DFT results

GGA-PBEsol predicts that the (100) tetragonal Na₃CoO₂ surface (P4₂/mnm) (4.6 Å film) has a largest local spin magnetic moment μ_spin of 1.622 Bohr magnetons.
r2SCAN+SOC gives the (100) orthorhombic Zr₃SiO surface (Cmcm) (3.5 Å film) a calculated band-gap energy of 0.00 eV.
DD-RSH-CAM predicts that trigonal RbAu₃Se₂ (P3̄m1) has a calculated band-gap energy of 3.37 eV.
rev-vdW-DF2 predicts that a 2D form of monoclinic WMo₂ReSe₈ (Pm) (2 layers) has an average DOS within approximately ±0.2 eV of the Fermi level of 0.493 states/eV per atom.